DFT results

1. SrMgZn2Si2 in P-3m1, (11-20) surface, 8.4 Å film: r2SCAN ⟨dNN⟩ 2.622 Å, vertical distance between the film's topmost and bottommost nuclei 6.557 Å, shortest interatomic distance d_min 2.442 Å
2. open-framework Si (Si24), Pb on a lattice site (site 3 of 3), 1 in 60: r2SCAN a-axis lattice constant 3.846 Å, b 10.75 Å, cell parameter along the c axis 12.78 Å, mean dopant–neighbour distance over the 4 closest atoms 2.580 Å, ΔV/V (per-atom volumes) 1.403 %
3. GaIn3P3Sb in Amm2, No. 38: PET-OMat-S (machine-learned potential) θD from elastic constants 276.0 K
4. CaPtGe in P21/c, (001) surface, 10.5 Å film: PET-OMAD-S (machine-learned potential) E_surf 1.3 J m-2
5. Ti5TaO12 in C2/m, No. 12, S on the O site (site 2 of 5), 1 in 24: r2SCAN substitutional energy 4.7 eV
6. TaZr2Ge2 in P4/mbm, No. 127, neutral Ta vacancy, 40-atom cell: r2SCAN density of electronic states g(E) within roughly 0.4 eV on either side of the Fermi level 0.483 states/eV per atom
7. Ga3VHf4 in I4/mcm, No. 140, (101) surface, 11.6 Å film: SevenNet-0 (machine-learned potential) E_surf 1.7 J m-2
8. TiHf7C8 in C2/m, No. 12, neutral C vacancy (site 3 of 3), 32-atom cell: r2SCAN-L density of electronic states g(E) within roughly 0.4 eV on either side of the Fermi level 0.163 states/eV per atom
9. Co2PtNi2 in R-3m, (10-11) surface, 8.9 Å film: LDA calculated bandgap 0.0 eV
10. CoFeTe4 in P2/m, No. 10, two-dimensional crystal, 1 layer: r2SCAN+rVV10 magnetization M 0.4 μ_B/atom
11. YFBr2, I on the Br site in a sheet, 1 in 18: r2SCAN+rVV10 ionisation energy 7.4 eV
12. Rh6Mg5P in C2/m, No. 12, Ni on the Rh site (13-fold site), 1 in 12: r2SCAN density of electronic states g(E) within roughly 0.4 eV on either side of the Fermi level 0.315 states/eV per atom
13. TiIr2Ga in P4/mmm, Al substituting for Ga, 1 in 8: r2SCAN a-axis lattice constant 4.084 Å, cell parameter along the c axis 3.444 Å, mean dopant–neighbour distance over the 12 closest atoms 2.739 Å, ΔV/V (per-atom volumes) -0.067 %
14. YP5 in P2_1/m, No. 11, Ca on the Y site, 1 in 6: HSE06 substitutional energy 1.9 eV
15. PdCo2 in P-62m, No. 189, (10-10) surface, 3.9 Å film: PBEsol magnetization M 1.4 μ_B/atom
16. SnMn2Sr2O8 in C2/m, No. 12: r2SCAN hole eff. mass (directional harmonic avg.) 2.908 m_0, largest local magnetic moment (spin contribution) 2.633 μ_B
17. Ti3MoCo2, (101) film, about 9 Å thick ({310} on the underlying cubic axes), with Ir for the outermost Co: r2SCAN calculated bandgap 0.0 eV
18. 2H-MoSe2, Ge on the Mo site, 1 in 8: r2SCAN+D3(BJ)-ATM substitutional energy 4.6 eV
19. Cr2Ti4C3N3 in P3m1, No. 156: PBEsol density of electronic states g(E) within roughly 0.4 eV on either side of the Fermi level 0.416 states/eV per atom, degree of spin polarisation around EF 24.96 %, largest local magnetic moment (spin contribution) 2.034 μ_B
20. SnIn6Ba2 in P-3m1, No. 164: HSE06 (remark: doubtful: it includes the strain energy of another functional's geometry) heat of formation -0.4 eV atom⁻¹
21. SrFeO2Cl in C2/m, (100) surface, 9.5 Å film: HSE06 (remark: not the ground state) largest local magnetic moment (spin contribution) 4.046 μ_B
22. Ti3Ru4Al in I4/mmm, (100) surface, 4.3 Å film: PBEsol density of electronic states g(E) within roughly 0.2 eV on either side of the Fermi level 0.891 states/eV per atom
23. SnGe2SiSeS7 in P1, No. 1: revPBE0 mixing enthalpy with respect to P2 SnGe2SiSe8 and P2 SnGe2SiS8 6.219 meV atom⁻¹
24. Pt2K3O4 in Cmcm, No. 63: r2SCAN density of electronic states g(E) within roughly 0.4 eV on either side of the Fermi level 0.469 states/eV per atom
25. PtVHf2 in P4/mmm, No. 123, (110) surface, 4.6 Å film: optB86b-vdW WF 4.1 eV
26. CsKZnSn in Amm2, neutral Cs vacancy, 32-atom cell, from the pure elements: LDA (remark: doubtful: it includes the strain energy of another functional's geometry) defect formation energy 1.3 eV
27. Mo5Nb2Ta in I4/mmm, No. 139, Hf on the Nb site, 1 in 8: PET-MAD-S 1.6 (machine-learned potential) substitutional energy 0.0 eV
28. CdSr2Sb2 in Cmc2_1, No. 36, (100) surface, 7.1 Å film: r2SCAN ionisation energy 4.0 eV
29. Ti2AgLi3Cs4Te8 in C2, No. 5: PBEsol atomic volume 35 Å³/atom
30. CuYMgP2 in P3m1, No. 156, (11-20) surface, 16.0 Å film: r2SCAN calculated bandgap 0.7 eV
31. PtFe3Hf2 in P6_3/mmc, No. 194: PBEsol+DMFT maximum long-time d-shell magnetic moment in the paramagnetic phase 0.752 μ_B, maximum instantaneous local moment of a d shell 1.958 μ_B
32. Fr5Br2I3 in C2/m, No. 12, (110) surface, 15.2 Å film: PBEsol calculated bandgap 3.3 eV